Simulation summary

We ran GGA-PBEsol on Mn substituting for Ni at the Σ3 (111)[1-10] symmetric tilt grain boundary in NiAl with the CsCl structure (0.57 nm² per solute atom) (remark: not checked against measurements) and found that its segregation energy from a substitutional site in bulk NiAl (negative if bound) (most stable site) is -0.28 eV.